Formula  Symmetry  Method  Remark  Result  expt.
HN2O2PRa2 (001)  Pnma  band alignment in G0W0 (on r2SCAN's bands)  -  E_vac − E_VBM at the G0W0 level 4.02 eV; G0W0 electron affinity -1.07 eV  -
CaMgO12Pb2Te2 (110)  I41md  band alignment in G0W0 (on r2SCAN's bands)  -  E_vac − E_VBM at the G0W0 level 9.10 eV; EA (G0W0, most stable surface) 6.95 eV  -
Ba3BiLi3Lu2O9 (110)  C2221  G₀W₀@r2SCAN, with the vacuum from r2SCAN  -  E_vac − E_VBM at the G0W0 level 4.06 eV; G0W0 electron affinity -0.07 eV  -
8H-CSi (11-20)  -  band alignment in G0W0 (on r2SCAN's bands)  -  E_vac − E_VBM at the G0W0 level 7.06 eV; conduction-band margin for H₂ generation at pH 7 from one-shot GW -0.02 eV; hole driving force for water oxidation (G0W0, pH 7) 1.81 eV; lesser of the water reduction and oxidation margins at pH 7 from G_0W_0 band edges of the most stable face -0.02 eV  CSi (phase not stated): ionisation energy = 6.46 eV (p-type; sum of electron affinity and band gap)
CsP3Sn (0001)  R-3m  band alignment in G0W0 (on r2SCAN's bands)  -  E_vac − E_VBM at the G0W0 level 2.77 eV; EA (G0W0, most stable surface) 0.56 eV  -
Au2CdO4 (110)  I41/a  band alignment in G0W0 (on r2SCAN's bands)  a learned potential puts a cut that couldn't be used 0.17 J/m² lower  E_vac − E_VBM at the G0W0 level 7.27 eV; EA (G0W0, most stable surface) 4.39 eV  -
As2Ga2In2O11 (0001)  P321  band alignment in G0W0 (on r2SCAN's bands)  -  E_vac − E_VBM at the G0W0 level 11.12 eV; EA (G0W0, most stable surface) 7.60 eV  -
ordered Ga1.5Al0.5O3 (010)  Pna21  band alignment in G0W0 (on r2SCAN's bands)  about 0.5 eV less on a face of like energy  E_vac − E_VBM at the G0W0 level 9.78 eV; EA (G0W0, most stable surface) 4.06 eV  -